Computed values

Formula	Symmetry	Theory	Result
tetragonal Sc-Ru-Ga compound Sc5Ru4Ga	#123	r²SCAN	unscreened intraband plasma energy 5.86 eV; minimum unscreened ħω_p over polarizations 4.64 eV; lowest-energy plasmon 11.88 eV; αs (opaque sample) 43 %; daylight transmission at 10 nm thickness 30 %; hyperbolic spectral bandwidth Δ(ħω) 0.00 eV
orthorhombic yttrium silicide (Y6Si5)	#72	r²SCAN	unscreened intraband plasma energy 1.70 eV; minimum unscreened ħω_p over polarizations 1.29 eV; lowest-energy plasmon 14.62 eV; αs (opaque sample) 51 %; daylight transmission at 10 nm thickness 27 %; hyperbolic spectral bandwidth Δ(ħω) 0.00 eV
tetragonal strontium nickel gallium germanide (Sr2Ni4Ga3Ge)	#115	r²SCAN	unscreened intraband plasma energy 4.17 eV; minimum unscreened ħω_p over polarizations 2.79 eV; lowest-energy plasmon 12.83 eV; plasmonic quality factor −ε1/ε2 at 633 nm 0.74; αs (opaque sample) 34 %; daylight transmission at 10 nm thickness 36 %
Ca2LaAl	P4mm	r²SCAN	unscreened intraband plasma energy 1.64 eV; minimum unscreened ħω_p over polarizations 1.58 eV; lowest-energy plasmon 10.49 eV; plasmonic quality factor −ε1/ε2 at 633 nm 0.83; αs (opaque sample) 37 %; daylight transmission at 10 nm thickness 38 %
tetragonal Sc-Ru-Ag compound Sc5RuAg4	#123	r²SCAN	unscreened intraband plasma energy 4.57 eV; lowest-energy plasmon 11.38 eV; plasmonic quality factor −ε1/ε2 at 633 nm 0.11; αs (opaque sample) 43 %; daylight transmission at 10 nm thickness 43 %; hyperbolic spectral bandwidth Δ(ħω) 0.00 eV
Ni9AlSi2	P4/mmm	r²SCAN	unscreened intraband plasma energy 2.31 eV; minimum unscreened ħω_p over polarizations 2.14 eV; lowest-energy plasmon 19.78 eV; plasmonic quality factor −ε1/ε2 at 633 nm 0.45; αs (opaque sample) 33 %; daylight transmission at 10 nm thickness 17 %
tetragonal La-Pd-Sn compound La2Pd2Sn	#127	r²SCAN	unscreened intraband plasma energy 3.55 eV; minimum unscreened ħω_p over polarizations 3.19 eV; lowest-energy plasmon 12.12 eV; plasmonic quality factor −ε1/ε2 at 633 nm 0.07; αs (opaque sample) 46 %; daylight transmission at 10 nm thickness 36 %
tetragonal Sc-Mg-Ag compound Sc5Mg4Ag	#123	r²SCAN	unscreened intraband plasma energy 3.68 eV; minimum unscreened ħω_p over polarizations 3.47 eV; lowest-energy plasmon 11.68 eV; plasmonic quality factor −ε1/ε2 at 633 nm 0.20; αs (opaque sample) 42 %; daylight transmission at 10 nm thickness 30 %
hexagonal Ti4RhC2Se	#187	r²SCAN	unscreened intraband plasma energy 3.09 eV; minimum unscreened ħω_p over polarizations 1.87 eV; lowest-energy plasmon 20.58 eV; αs (opaque sample) 45 %; daylight transmission at 10 nm thickness 25 %; hyperbolic spectral bandwidth Δ(ħω) 0.00 eV
orthorhombic Y-Ni-Rh compound YNi4Rh	#65	r²SCAN	unscreened intraband plasma energy 4.12 eV; minimum unscreened ħω_p over polarizations 3.81 eV; lowest-energy plasmon 8.83 eV; plasmonic quality factor −ε1/ε2 at 633 nm 0.33; αs (opaque sample) 34 %; daylight transmission at 10 nm thickness 20 %
La2Ir9B6	P6/mmm	r²SCAN	unscreened intraband plasma energy 3.93 eV; minimum unscreened ħω_p over polarizations 3.36 eV; lowest-energy plasmon 8.11 eV; αs (opaque sample) 53 %; daylight transmission at 10 nm thickness 34 %; hyperbolic spectral bandwidth Δ(ħω) 0.00 eV
tetragonal Rh-In-Sn compound Rh5In4Sn	#123	r²SCAN	unscreened intraband plasma energy 5.03 eV; minimum unscreened ħω_p over polarizations 4.44 eV; lowest-energy plasmon 11.73 eV; αs (opaque sample) 44 %; daylight transmission at 10 nm thickness 31 %; hyperbolic spectral bandwidth Δ(ħω) 0.00 eV